Relaxed structures from a DFT study of an In dangling bond (backed by two As and one O) near the interface of Al2O3 on In-terminated InAs(001)

They can include metastable forms and reference structures, such as a clean host or a free molecule. Learned potentials proposed many of the starting structures, and made any amorphous part.

A periodic cell (Al124As80H3In96O208, charge -1), relaxed in HSE06:
511
Lattice="12.2171 12.2171 0 -12.2171 12.2171 0 -0.1269 -0.2775 28.9809" pbc="T T T"
In 3.321 5.424 0.007
In 3.338 17.704 0.016
In -9.544 12.378 0.296
In 2.726 12.317 0.359
In -3.232 6.157 0.541
In -5.858 8.754 0.47
In 6.282 8.8 0.503
In -0.261 9.011 0.486
In 6.162 15.187 0.547
In -0.275 21.333 0.524
In -2.967 11.874 0.57
In 9.226 11.854 0.613
In -6.109 15.079 0.555
In -3.333 18.409 0.713
As 1.415 4.18 1.425
As 1.489 16.424 1.47
As 4.464 7.311 1.624
As 4.489 19.563 1.631
As 1.468 10.537 1.797
As 1.474 22.81 1.81
As -7.84 13.649 1.873
As -1.45 13.56 1.853
As 10.745 13.556 1.869
As 4.428 13.691 1.85
As -4.759 10.603 1.957
As 7.433 10.597 1.988
As -4.677 16.679 2.036
As 7.559 16.786 2.049
As -1.563 7.418 2.082
As -1.516 19.628 2.069
In 0.094 5.785 3.228
In 3.022 8.936 3.224
In 3.032 21.173 3.212
In 2.864 3.006 3.327
In 9.16 15.149 3.334
In 0.112 17.972 3.267
In 5.943 6.033 3.431
In -3.14 9.049 3.406
In -6.288 12.114 3.422
In 0.034 12.056 3.428
In 5.915 12.151 3.437
In -3.007 15.112 3.359
In 2.927 15.205 3.362
In -3.153 21.251 3.419
In 0.02 24.299 3.444
In 5.947 18.253 3.453
As 1.516 7.414 4.791
As -4.642 13.619 4.845
As 1.518 19.648 4.786
As -1.5 4.406 4.86
As 4.449 4.442 4.896
As -4.68 7.537 4.924
As 7.531 7.513 4.923
As -7.749 10.483 4.865
As 4.468 10.48 4.856
As -1.57 10.556 4.904
As -10.725 13.64 4.938
As 1.501 13.625 4.927
As 7.58 13.627 4.853
As -1.498 16.617 4.885
As 4.453 16.677 4.932
As -1.575 22.763 4.901
In -3.097 5.949 6.336
In -0.042 8.94 6.344
In 6.032 9.044 6.448
In 3 12.04 6.411
In -9.218 12.053 6.407
In -3.136 12.075 6.406
In 9.077 12.076 6.405
In -6.182 15.128 6.386
In 6.042 15.132 6.399
In -3.105 18.159 6.359
In -0.044 21.159 6.352
In -0.078 2.891 6.459
In 2.981 5.984 6.457
In -6.18 9.045 6.452
In -0.059 15.088 6.466
In 2.971 18.212 6.469
As -1.592 7.45 7.905
As 1.448 10.511 7.89
As -7.686 13.581 7.926
As 4.533 13.575 7.925
As -4.648 16.657 7.903
As 7.583 16.666 7.898
As -1.599 19.671 7.91
As 1.445 22.74 7.888
As 1.449 4.428 7.961
As 4.545 7.487 7.967
As -4.656 10.572 7.969
As 7.558 10.569 7.966
As -1.625 13.59 7.958
As 10.587 13.596 7.953
As 1.446 16.644 7.966
As 4.544 19.71 7.972
In -3.124 8.981 9.434
In -9.192 9.074 9.426
In 3.028 9.065 9.431
In -0.085 12.027 9.426
In -9.233 15.101 9.45
In 2.988 15.094 9.448
In -3.131 21.204 9.442
In -0.088 24.258 9.422
In -0.127 5.904 9.48
In -6.17 12.103 9.514
In 6.046 12.1 9.519
In -3.153 15.138 9.464
In 9.064 15.144 9.465
In -6.159 18.147 9.493
In -0.135 18.118 9.479
In 6.064 18.146 9.484
As 1.505 7.457 10.846
As 1.492 19.684 10.831
As 1.416 1.371 10.967
As -4.627 7.458 11.005
As -1.596 10.512 10.954
As -7.73 10.601 11.022
As 4.488 10.595 11.029
As 1.419 13.58 10.964
As -4.658 13.658 11.042
As 7.555 13.665 11.042
As -7.693 16.582 10.998
As 4.533 16.576 10.986
As -4.634 19.68 11.012
As -1.604 22.748 10.95
As -1.642 4.381 11.071
As -1.645 16.594 11.068
In 0.023 21.208 12.341
In 2.953 5.936 12.416
In 0.028 8.971 12.356
In 2.951 18.151 12.378
In -6.193 8.999 12.474
In 6.022 9.003 12.496
In -3.106 12.071 12.467
In 9.109 12.088 12.475
In -9.252 12.172 12.546
In -0.116 2.804 12.573
In -3.119 5.968 12.608
In 2.964 12.166 12.552
In -0.119 15.012 12.565
In -6.204 15.121 12.64
In 6.012 15.123 12.649
In -3.116 18.187 12.602
As -1.388 7.474 13.91
As 4.39 7.496 13.929
As -4.723 10.632 13.929
As 7.49 10.65 13.938
As -1.39 19.708 13.889
As 4.369 19.722 13.887
As 1.419 4.43 13.996
As 1.422 10.543 13.962
As 1.432 16.643 13.961
As 1.418 22.772 13.955
As -1.56 13.416 14.181
As 10.657 13.43 14.191
As -7.758 13.599 14.211
As 4.451 13.602 14.219
As -4.748 16.734 14.193
As 7.454 16.747 14.206
In 9.217 9.145 15.146
In -2.997 9.144 15.158
In -3.453 14.773 15.359
In 8.759 14.787 15.368
In 3.18 3.278 15.525
In -9.279 9.135 15.51
In 2.944 9.134 15.53
In 3.162 15.499 15.528
In 0.004 18.163 15.52
In -0.014 5.937 15.577
In 5.749 5.997 15.632
In 5.689 18.226 15.609
H -3.918 7.688 15.696
In -0.2 11.639 15.701
In -6.328 11.862 15.698
In 5.882 11.874 15.711
H -3.978 19.931 15.652
In -0.197 23.864 15.702
O -5.022 13.522 16.001
O 7.201 13.532 16.004
O -7.49 10.082 16.12
O 4.736 10.073 16.138
O -1.222 9.888 16.273
O -1.224 22.116 16.261
O 4.016 5.007 16.492
O 3.982 17.228 16.5
O -1.315 17.342 16.753
O -1.266 5.176 16.911
O 6.386 7.538 16.936
O -5.836 7.554 16.871
O 1.405 6.716 16.999
O 1.377 18.937 16.985
O 3.763 19.913 17.134
O 3.769 7.699 17.198
Al -7.061 8.752 17.204
Al 5.164 8.753 17.234
O -11.06 12.295 17.229
O 1.165 12.284 17.212
O 2.389 2.621 17.349
O -3.936 9.813 17.256
O 8.333 9.8 17.281
O 2.353 14.833 17.34
O -3.303 14.857 17.407
O 8.922 14.876 17.419
O 1.734 9.624 17.484
O 1.746 21.851 17.478
Al 3.039 6.084 17.555
Al -4.276 8.07 17.569
Al 7.957 8.068 17.587
Al 3.015 18.317 17.573
O -2.475 19.931 17.594
O -2.487 7.74 17.673
Al -2.424 18.157 17.734
O -0.751 1.833 17.807
Al -4.967 13.557 17.766
Al 7.265 13.57 17.769
O -0.779 13.992 17.79
O -4.064 17.533 17.791
Al -1.504 21.413 17.846
Al 0.927 1.692 17.935
O -4.038 5.342 17.892
Al -2.409 5.978 17.863
Al -1.474 9.189 17.864
O -6.218 12.275 17.926
O 6.015 12.287 17.928
Al 0.901 13.89 17.925
Al 1.343 8.071 18.147
Al 1.323 20.299 18.124
Al 1.85 11.149 18.374
Al -10.372 11.151 18.38
O 8.665 12.68 18.448
Al -3.559 10.937 18.53
Al 8.67 10.958 18.537
O -3.574 12.661 18.45
Al -4.016 15.981 18.546
Al -4.002 3.766 18.581
O -6.564 9.608 18.616
O 5.715 9.629 18.614
Al -2.255 13.957 18.702
Al 9.988 13.977 18.709
O -5.51 14.997 18.719
O 6.72 15.003 18.726
O -1.797 10.656 18.806
O 10.429 10.667 18.805
O -0.221 8.442 18.929
O -8.81 11.493 18.928
O 3.422 11.474 18.901
O -0.228 20.688 18.905
Al 2.933 3.155 18.965
O 2.619 4.898 18.955
Al -7.136 11.232 18.98
Al 5.099 11.243 18.988
Al 2.893 15.361 18.958
O 2.582 17.101 18.953
O -4.718 7.734 19.282
O 7.578 7.703 19.323
O 2.41 19.58 19.314
O 2.383 7.38 19.381
O -6.685 17.346 19.432
O 5.512 17.365 19.397
O -2.22 18.106 19.478
O 1.597 2.147 19.6
O -2.203 5.915 19.616
O 1.557 14.351 19.592
O -3.039 15.243 19.843
O -2.984 3.055 19.86
Al -5.829 6.504 19.897
Al 6.371 6.518 19.896
O -11.44 11.535 19.878
O 0.775 11.552 19.86
O -4.186 10.203 19.957
O 8.033 10.236 19.962
Al -6.419 15.757 20.041
Al 5.754 15.769 20.001
Al -1.034 11.517 20.147
O -7.99 14.869 20.086
O 4.198 14.871 20.061
Al -5.661 9.145 20.182
Al 6.565 9.187 20.208
Al 11.186 11.519 20.151
O -1.614 13.157 20.3
O 10.629 13.163 20.3
O 0.203 18.42 20.334
Al 1.958 5.731 20.431
O 0.224 6.167 20.407
O -6.955 7.809 20.396
O 5.271 7.839 20.359
Al 1.914 17.938 20.418
O -0.709 15.63 20.46
Al -1.11 17.279 20.54
Al 3.554 20.128 20.542
O -0.658 3.385 20.553
Al -1.083 5.023 20.602
Al -0.58 7.821 20.582
Al 3.564 7.935 20.567
Al -0.587 20.063 20.56
O -6.677 10.8 20.753
O 5.544 10.83 20.755
Al -3.174 18.87 20.807
Al -3.12 6.568 21.021
Al 0.791 15.033 21.026
O -2.325 20.402 20.952
Al 0.869 2.81 21.058
O -2.32 8.128 21.062
O -9.239 9.42 21.238
O 3.01 9.459 21.236
O -4.761 18.299 21.239
O -4.759 6.067 21.273
Al -2.143 14.618 21.343
Al -2.11 2.388 21.373
Al -3.302 9.723 21.435
Al 8.913 9.764 21.438
Al -10.684 12.16 21.405
Al 1.533 12.206 21.384
O 3.133 6.515 21.517
O -1.622 10.537 21.514
O 10.59 10.562 21.53
O 6.583 15.835 21.538
O 3.067 18.743 21.513
O 1.766 4.238 21.574
O -8.931 12.317 21.622
O 3.286 12.357 21.599
Al -7.998 13.879 21.641
O -5.526 15.794 21.571
O 1.65 16.476 21.559
O -6.309 13.307 21.663
O 5.911 13.395 21.739
Al 4.218 13.931 21.661
O -4.865 8.792 21.938
O 7.365 8.812 21.929
Al -8.138 10.668 21.903
Al 4.1 10.729 21.9
O -2.137 17.764 21.867
O -2.1 5.416 22.003
O 0.324 8.309 21.956
O 0.295 20.511 21.962
O 0.842 1.406 22.11
O 0.807 13.645 22.099
Al -5.632 11.734 22.227
O -3.955 11.16 22.337
Al 6.607 11.863 22.298
O -3.461 13.889 22.328
O 8.78 13.87 22.305
O 0.841 10.971 22.422
O 8.248 11.18 22.371
Al 1.68 9.391 22.482
Al 1.661 21.557 22.517
O 0.844 23.157 22.455
Al -5.15 14.389 22.604
Al -5.248 5.101 22.703
Al 7.132 14.57 22.711
Al -5.116 17.354 22.692
O -8.402 14.955 22.921
O 3.645 14.986 22.896
O -1.253 15.201 22.903
O -1.197 3 23.002
Al 4.085 6.423 22.969
O -6.899 17.385 23.012
O 5.198 17.379 23.042
Al 3.982 18.64 22.992
Al -0.788 10.785 23.074
Al -0.795 22.991 23.091
O -7.38 7.891 23.233
O 4.86 7.931 23.196
O -6.866 10.924 23.153
O 5.352 11.014 23.172
Al 1.451 16.789 23.344
Al 1.673 4.567 23.375
O 0.297 5.621 23.436
Al -5.66 8.115 23.382
Al 6.57 8.16 23.376
Al -3.243 12.418 23.416
Al 8.987 12.434 23.445
O 0.089 17.842 23.406
O -4.139 3.945 23.482
O -1.374 12.445 23.482
O 10.865 12.443 23.51
O -3.773 16.536 23.517
Al -1.431 4.969 23.629
O -9.214 10.385 23.594
O 2.998 10.45 23.584
Al -0.174 13.929 23.636
Al -1.791 17.196 23.569
Al -0.115 1.688 23.658
Al 0.12 7.485 23.801
O 1.832 8.27 23.795
O -5.063 12.788 23.77
O 7.207 12.86 23.834
Al -0.008 19.661 23.788
O 1.785 20.432 23.839
O -4.938 6.558 23.94
Al -7.414 15.949 23.917
Al 4.629 15.946 23.934
O -4.951 18.841 23.947
O 2.782 17.78 24.049
O 2.963 5.603 24.091
O -0.685 9.416 24.169
O -5.886 15.04 24.181
O 6.045 14.957 24.231
O -0.717 21.592 24.157
O 1.148 3.144 24.274
O -1.592 6.747 24.271
O 0.999 15.384 24.312
O -1.786 18.966 24.277
Al -7.955 11.284 24.434
Al 4.233 11.358 24.436
O 8.953 11.324 24.946
O -3.272 11.366 24.932
O -5.59 9.059 24.953
O 6.592 9.081 24.963
O -7.754 12.877 25.04
Al 2.644 9.225 25.053
O 4.414 12.914 25.116
Al -3.873 15.842 25.126
Al 2.666 21.373 25.067
O 0.646 0.9 25.228
Al -3.864 3.641 25.164
O 0.596 13.126 25.238
O -2.162 4.244 25.266
Al -5.715 13.474 25.318
Al 6.413 13.529 25.34
O -2.144 16.386 25.307
Al -4.694 10.459 25.52
Al 7.487 10.493 25.521
O 4.511 4.416 25.562
O 4.414 16.746 25.588
Al -4.869 6.408 25.749
O 0.465 7.605 25.682
Al 3.313 18.161 25.737
Al -4.97 18.575 25.716
O 0.343 19.725 25.678
Al 3.662 6.032 25.781
O 3.506 7.848 25.794
O -7.989 10.115 25.757
O 4.225 10.188 25.751
O 3.552 19.946 25.795
Al 1.345 2.454 25.875
Al -0.213 9.315 25.895
O -4.05 14.228 25.891
O 8.128 14.264 25.92
Al 1.228 14.679 25.903
Al -0.246 21.472 25.883
Al -1.71 6.923 25.999
O 1.444 10.208 25.999
Al -1.849 19.101 25.998
O 1.432 22.354 25.99
Al -7.004 8.416 26.137
Al 5.161 8.486 26.084
O -4.966 4.634 26.159
O -5.769 11.708 26.181
O 6.442 11.752 26.206
O -4.979 16.821 26.168
O 5.622 6.775 26.289
O -3.421 7.124 26.421
O -0.825 10.945 26.436
Al -11.534 11.767 26.397
Al 0.685 11.808 26.429
O -0.825 23.118 26.422
O -6.342 6.868 26.511
Al 9.707 11.146 26.547
Al -2.495 11.28 26.528
O -3.551 19.224 26.531
Al -8.121 13.552 26.621
Al 4.041 13.62 26.684
O -6.563 14.378 26.727
Al 5.643 16.268 26.744
Al -1.3 4.071 26.824
O -9.452 14.54 26.782
O 5.595 14.461 26.789
O 2.68 14.596 26.775
Al -6.546 16.16 26.765
O -1.578 20.657 26.84
O -1.447 8.446 26.918
O -3.737 10.03 26.932
O 8.398 9.963 26.93
Al -1.403 16.27 26.884
O 0.18 3.135 26.973
O -0.707 5.727 26.962
O 2.44 5.712 27.063
Al 0.872 6.635 27.12
Al -7.089 10.945 27.089
Al 5.116 10.984 27.092
O 0.009 15.243 27.055
O 2.213 17.876 27.09
O -0.909 17.953 27.109
Al 0.684 18.839 27.18
Al 8.727 14.001 27.593
Al -3.519 14.104 27.627
Al -3.064 8.615 27.739
O -6.679 9.374 27.691
O 5.525 9.373 27.666
O -8.165 12.135 27.735
O 9.508 12.424 27.68
O -2.628 12.57 27.669
O 4.054 12.17 27.774
Al -3.139 20.786 27.755
O -2.154 2.908 27.852
O -11.263 12.558 27.975
O 1.021 12.56 28.018
O -2.52 15.511 27.971
H -2.911 5.117 28.059
O -7.16 16.421 28.396
O 5.038 16.505 28.39
O 0.975 7.577 28.535
O 0.881 19.895 28.491
In -0.254 2.063 28.777
O -4.685 13.708 28.843
O -4.155 7.742 28.872
O 7.588 13.792 28.865
In -0.029 14.275 28.929
O -4.238 19.901 28.906
O -2.167 9.766 28.964
O -2.229 21.938 28.956
